- β-Si3N4(0001) with 6.0 F and 6.0 NH per nm², recoil ejection of H from the surface, single recoil event of 5.455 eV, H knocked outward at 0° to the surface normal, starting 0.45 Å below the highest atom, 1 H-N bond to the substrate, 1.50 nm² supercell at 0 K: r²SCAN molecular dynamics upward displacement of the H atom at 1.8 fs 0.53 angstrom, upward displacement of the H atom at 4.46 fs 1.03 angstrom, upward displacement of the H atom at 10.15 fs 1.56 angstrom, upward displacement of the H atom at 16.85 fs 2.01 angstrom, upward displacement of the H atom at 24.91 fs 2.53 angstrom, upward displacement of the H atom at 33.11 fs 3.07 angstrom